1. rhombohedral S (R-3), at 1.5 GPa: PET-OMAD-S+D3(BJ) (machine-learned potential) minimum optical phonon frequency ω$_{min}$ at the Γ point (imaginary modes negative) 124.4 cm^-1
2. vanadium digermanide (VGe$_2$) (No. 139): PET-OMAD-S (machine-learned potential) arithmetic mean of the Voigt and Reuss shear moduli 99.64 GPa, E$_{VRH}$ 241.3 GPa, elastic stiffness constant C$_{11}$ 213.0 GPa, elastic stiffness constant C$_{12}$ 124.8 GPa, elastic stiffness constant C$_{13}$ 73.12 GPa, elastic stiffness constant C$_{33}$ 284.0 GPa
3. GaIn$_7$As$_5$Sb$_3$ (No. 160): HSE06 theoretical band gap 0.00 eV
4. In$_2$Ag$_6$Ni$_3$ (No. 12): PBEsol bulk modulus B$_0$ 132 GPa